[PET-OMat-S (machine-learned potential)] titanium rhodium germanide (TiRh2Ge2) (I4/mmm): lowest optical phonon at the zone centre (negative if imaginary) = 54.79 cm⁻¹
[PBEsol] Cu2Ga3 (P-3m1), on the lattice of Cu2Al3: lowest optical phonon at the zone centre (negative if imaginary) = 95.77 cm⁻¹
[r²SCAN] Sc6CoNi3Zn2 (I4mm), +0.8% biaxial strain in the (001) plane: lowest optical phonon at the zone centre (negative if imaginary) = 79.92 cm⁻¹
[MACE-MPA-0 (machine-learned potential)] Ba2 O1 Te1 (P4/nmm), same cell size and shape as Sr2OTe: lowest optical phonon at the zone centre (negative if imaginary) = 41.02 cm⁻¹
[HSE06] δ-AuSn (P6_3/mmc): lowest optical phonon at the zone centre (negative if imaginary) = 52.23 cm⁻¹
[SevenNet-l3i5 (machine-learned potential)] Pd-Au-Cu-Zn compound PdAuCuZn (Pmmm): lowest optical phonon at the zone centre (negative if imaginary) = 79.96 cm⁻¹
[r²SCAN] scandium copper silicide (ScCuSi) (P6_3/mmc), ε_biax = -0.8% in the (0001) plane: lowest optical phonon at the zone centre (negative if imaginary) = -139.2 cm⁻¹
[r²SCAN] barium lanthanum tantalum oxide (Ba2LaTaO6) (C2/m): lowest optical phonon at the zone centre (negative if imaginary) = 62.25 cm⁻¹
[PBEsol] Sr-Sc-In-Ga compound Sr4Sc4In3Ga (I4mm): lowest optical phonon at the zone centre (negative if imaginary) = 58.15 cm⁻¹
[MACE-MPA-0 (machine-learned potential)] B1 In3 N3 P1 (P3m1), ε_biax = -1% in the (11-20) plane: lowest optical phonon at the zone centre (negative if imaginary) = 45.48 cm⁻¹
[PET-OMAD-S (machine-learned potential)] Cu2GaAlS4 (I-42m): lowest optical phonon at the zone centre (negative if imaginary) = 86.14 cm⁻¹, mean lattice thermal conductivity at 300 K = 8.345 W/(m K), lattice thermal conductivity across the c axis at 300 K = 8.631 W/(m K), lattice thermal conductivity along the c axis at 300 K = 7.773 W/(m K), mean lattice thermal conductivity at 300 K with a single isotope of each element = 8.413 W/(m K)
[HSE06] distrontium cuprate (Sr2CuO3) (Immm), ε_biax = -1% in the (010) plane: lowest optical phonon at the zone centre (negative if imaginary) = 119.5 cm⁻¹
[PBEsol] Ca1 Hf1 O7 Si2 (C2): lowest optical phonon at the zone centre (negative if imaginary) = 74.16 cm⁻¹, mean electronic relative permittivity = 3.336, long-wavelength refractive index (mean over directions) = 1.826
[r²SCAN] sodium tantalum bismuth oxide (Na2TaBiO6) (R3), ε_biax = +1.6% in the (0001) plane: lowest optical phonon at the zone centre (negative if imaginary) = 45.82 cm⁻¹, mean electronic relative permittivity = 5.246, long-wavelength refractive index (mean over directions) = 2.290
[PBEsol] strontium indate (SrIn2O4) (Pnma), ε_biax = -3% in the (010) plane: lowest optical phonon at the zone centre (negative if imaginary) = 73.56 cm⁻¹, mean electronic relative permittivity = 4.666, long-wavelength refractive index (mean over directions) = 2.160
[PBEsol] potassium iridium sulfide (KIrS2) (R3m), [0001] axis strained by +3%, remaining dimensions unchanged: lowest optical phonon at the zone centre (negative if imaginary) = 93.61 cm⁻¹